Calculated properties

second intermediate in the aqueous cleavage of the Sn-O bond of Sn(OH)3-OZn(OH)(H2O)2 (a cluster model of an oxide of In, Ga, Zn or Sn, such as IGZO or ITO) by oxalic acid, 3 further explicit waters, etchant at 1 mol/L, a path on which the metal first binds the new group; at this point: with the bond whole and a new group other than water on the metal by B3LYP-D4/C-PCM -> Sn-O distance (bond to the leaving group) 2.069 Å
the second transition state in the aqueous cleavage of the Sn-O bond of Sn(OH)3-OSn(OH)2CH3 (a cluster model of a tin-oxo resist) by HF2⁻, 3 further explicit waters, etchant at 1 mol/L, a path on which the metal first binds the new group; at this point: Sn-F forms by B3LYP-D4/C-PCM -> Sn-O distance (bond to the leaving group) 2.114 Å, magnitude of the imaginary frequency 87 cm-1, Sn-F distance (forming bond) 2.939 Å, angle between the forming bond and the bond to the leaving group 74 degrees